According to PET-OMat-S (machine-learned potential), ordered CoP0.5Sb0.5 [No. 187] has a bulk elastic modulus of 152 GPa.
According to DFT-PBE, RuNi3Si8 [No. 123] has a ρ of 5.028 g/cm3, an average distance from each atom to its closest neighbor of 2.361 Å, a unit cell dimension a of 3.889 Å, a unit-cell parameter c of 10.96 Å and a mean Ru-site bond distance (CN = 8) of 2.433 Å.
According to DFT-PBEsol, Nd2CoO4 [No. 69] (remark: not the ground state) has a volume of 12.1 Å3/atom.
According to DFT-PBEsol, TaMoN2 [No. 187] has a lowest Γ-point phonon frequency excluding acoustic modes (imaginary reported as negative) of 156.1 cm⁻¹.
According to DFT-PBEsol, HfNiGe [F-43m] has a formation energy per atom of -0.80 eV atom⁻¹.
At the GLLB-SC level, Zn4SSe2Te [No. 25] (ε = +2% along [100], all other strain components zero) shows an effective mass of electrons of 0.13 m0.
At the SevenNet-0 (machine-learned potential) level, La6CdInC2 [P4/mmm] shows a formation energy per atom of -0.33 eV atom⁻¹.
At the DFT-PBE level, InGaAl2O6 [R3] (+1.5% uniaxial strain along [1-100]) shows a unit-cell parameter c of 13.69 Å, a ρ of 5.459 g/cm3, an average distance from each atom to its closest neighbor of 1.929 Å, a shortest O–neighbor distance in the first coordination shell of 1.877 Å, a longest O bond length in the first coordination shell of 2.207 Å and an average Poisson strain of -0.427 %.
According to PET-OMat-S (machine-learned potential), GeSi2O6 [No. 5] (-1% equibiaxial strain in (001)) has a volume of 13.4 Å3/atom.
At the DFT-PBEsol level, rutile tin dioxide shows an effective mass of electrons of 0.19 m0. When it is measured, the electron mass is 0.3 m_e (density-of-states).
According to DFT-PBE, FeNi [No. 123] (using the FePd cell parameters) has a free-carrier plasma energy in the c direction of 6.053 eV, a directionally averaged resistivity–mean free path product of 7.453 10⁻¹⁶ Ω m², a (ρλ)_ab of 7.100 10⁻¹⁶ Ω m² and a ρλ along the c-axis of 8.278 10⁻¹⁶ Ω m².
At the PET-MAD-S 1.6 (machine-learned potential) level, SnAs2Se4 [No. 119] shows a volume of 24.4 Å3/atom.